Calculated properties

Cs2AgBiCl6 double perovskite (Fm-3m), -1.2% biaxial strain in the (111) plane; LDA; average electron effective mass 0.36 m_0
Sn2O3 (P2_1/c); PBEsol; average electron effective mass 0.96 m_0
Al4PAs3 (Cm); PBEsol (remark: doubtful); average electron effective mass 0.34 m_0
Sr2ZrPbO6 (P4/mmm), in the unit cell of Sr2TiPbO6; PBE; average electron effective mass 0.25 m_0
ordered Ca0.5Sr0.5SnO3 (P4/mmm), at 4 GPa; PBEsol; average electron effective mass 0.22 m_0
Sn3Ge3N8 (P-6); r2SCAN; average electron effective mass 0.18 m_0
Ge2SiCN4O2 (P1); PBE; average electron effective mass 0.59 m_0
SnO, 2D slab; LDA; average electron effective mass 0.53 m_0
TiSiO4 (F-43m); PBE (remark: doubtful); average electron effective mass 3.86 m_0
cubic perovskite YAlO3; PW91; average electron effective mass 0.47 m_0
SnPtS2Se2, 2D slab, +2% in-plane uniaxial strain perpendicular to the shortest lattice vector, other dimensions fixed; rev-vdW-DF2; average electron effective mass 0.50 m_0
MgAl2HfO6 (P-3m1); r2SCAN (remark: doubtful); average electron effective mass 1.69 m_0
Ta2O5 (Pmmn); PBE; average electron effective mass 0.47 m_0
InGaS2 (P3m1); LDA; average electron effective mass 0.14 m_0
Li3NO4 (Pnma); LDA; average electron effective mass 1.84 m_0
Cu2Cd3P10 (R3m), uniaxial strain ε = -0.5% along [1-100]; WC (remark: doubtful); average electron effective mass 0.23 m_0
spinel Sn3N4 (Fd-3m); GLLB-SC; average electron effective mass 0.12 m_0
BaCa2F6 (P-3m1); GLLB-SC; average electron effective mass 0.57 m_0
MgCd5S3Se3 (P3m1); WC; average electron effective mass 0.09 m_0
BeLa2Sb2Te (P-6m2), at 3 GPa; rev-vdW-DF2 (remark: doubtful: the gap is so narrow that the bands may be inverted); average electron effective mass 0.45 m_0
ordered YAl0.5In0.5N2 (I-4m2); AM05; average electron effective mass 0.40 m_0
RbBe2BO3F2 (R32); r2SCAN+D3(BJ); average electron effective mass 0.54 m_0
ordered Ga0.4Al0.6Sb0.8As0.2 (Imm2); r2SCAN; average electron effective mass 0.10 m_0
Cs2PbZnBr6 (I4/m); PBE; average electron effective mass 0.29 m_0